Simulation summary

Crystal, System, Theory, Remark, Result
clean (100) facet of Cu, "reaction HfCl4 → HfCl3* + Cl* at a full inhibitor layer of butanethiol (bound by BuSH → C4H9S* + ½ H2; 5.9 per nm²), 1.01 nm² surface unit cell", rev-vdW-DF2//r²SCAN+rVV10, "not checked against measurements; an inhibitor lifts off the surface, over an unknown barrier; includes a rearrangement of the surface; the inhibitors move aside, over an unknown barrier", "transition-state level, with the zero of energy at the separated reactants 1.61 eV; ΔE‡ (from the adsorbed state) 1.89 eV; ETS(inhibited) − ETS(uninhibited), each at its best site 2.41 eV"
bare Ru(0001), "reaction [C2H3O2]* + CoCp2 → C5H5* + [C2H3O2]Co(C5H5)* (CoCp2 = bis(cyclopentadienyl)cobalt) at a full inhibitor layer of acetic acid (bound by AcOH → C2H3O2* + ½ H2; 7.6 per nm²), 1.57 nm² cell", optB88-vdW//r²SCAN+rVV10, "not checked against measurements; from a constrained structure, not a true saddle", "transition-state level, with the zero of energy at the separated reactants 4.94 eV; ΔE‡ (from the adsorbed state) 5.39 eV"
(2×1)-O/W(110) with 1/2 ML of O at 3-fold sites, "reaction MoO2Cl2 → MoO2Cl* + Cl* at a full inhibitor layer of aniline (bound by aniline → C6H6N* + ½ H2; 3.5 per nm²), less one molecule per cell,, 1.70 nm² surface unit cell", optB88-vdW//r²SCAN+rVV10, not checked against measurements; an unconfirmed saddle, "transition-state level, with the zero of energy at the separated reactants -1.78 eV; ΔE‡ (from the adsorbed state) 0.54 eV; ETS(inhibited) − ETS(uninhibited), each at its best site 0.02 eV"
amorphous SiO₂ surface bearing 4.1 OH groups per nm², "reaction O-H* + CoCp(CO)2 → O-Co(CO)2* + CpH (CoCp(CO)2 = dicarbonyl(cyclopentadienyl)cobalt) at a full inhibitor layer of bis(dimethylamino)dimethylsilane (bound by SiMe2(NMe2)2 + H* → SiC4H12N* + C2H7N; 2.1 per nm²), less one molecule per cell,, 1.45 nm² surface unit cell", r²SCAN+rVV10, not checked against measurements; one patch of a glass that a learned potential made; the reference layer relaxed to a lower form; the slab has a lower form, "transition-state level, with the zero of energy at the separated reactants 1.48 eV; ΔE‡ (from the adsorbed state) 2.15 eV; ETS(inhibited) − ETS(uninhibited), each at its best site 0.36 eV; ΔE, separated reactants → adsorbed products 0.51 eV; ΔEr for non-interacting reactants going to non-interacting products 1.21 eV"
amorphous HfO₂ surface bearing 6.7 OH groups per nm², "reaction O-[C4H12NSi]* + MoCl5 → O-MoCl4* + [C4H12NSi]Cl at a full inhibitor layer of bis(dimethylamino)dimethylsilane (bound by SiMe2(NMe2)2 + H* → SiC4H12N* + C2H7N; 1.7 per nm²), less one molecule per cell,, 1.19 nm² surface unit cell", rev-vdW-DF2//r²SCAN+rVV10, not checked against measurements; one patch of a glass that a learned potential made, "transition-state level, with the zero of energy at the separated reactants 0.01 eV; ΔE, separated reactants → adsorbed products -0.67 eV; ΔEr for non-interacting reactants going to non-interacting products -0.69 eV"
bare TiN(100), "reaction [C4H9S]* + NiCp2 → C5H5* + [C4H9S]Ni(C5H5) (NiCp2 = bis(cyclopentadienyl)nickel) at a full inhibitor layer of butanethiol (bound by BuSH → C4H9S* + ½ H2; 5.6 per nm²), 1.78 nm² cell", rev-vdW-DF2//r²SCAN+rVV10, "not checked against measurements; from a constrained structure, not a true saddle; the reference layer relaxed to a lower form", "transition-state level, with the zero of energy at the separated reactants 5.16 eV; ΔE‡ (from the adsorbed state) 5.51 eV"